PBEsol gives cadmium zirconium oxide (Cd6ZrO8) in Fm-3m, cubic (remark: doubtful: the gap is so narrow that the bands may be crossed or inverted) a calculated smallest direct gap of 0.122 eV.
LDA predicts that Cd3Ga2 intermetallic in P-3m1, trigonal (remark: without LO-TO splitting) has a highest phonon wavenumber at q = 0 (without LO–TO splitting) of 145 cm^-1.
PBEsol predicts that Zr6PdIn intermetallic in Pm-3, cubic has a ν (Hill average) of 0.332, a polycrystalline P-wave velocity of 4.720 km/s, a transverse elastic wave velocity in the polycrystal of 2.369 km/s and a Debye temperature from elastic constants of 288.5 K.
r2SCAN+D3(BJ) gives PdO2 (palladium(IV) oxide) in P6_3mc, hexagonal (biaxially strained by +1.5% in the (0001) plane) a total energy per atom referenced to zero strain of 5.777 meV/atom and an average in-plane stress (σ_xx + σ_yy)/2 (tensile > 0) of 5.535 GPa.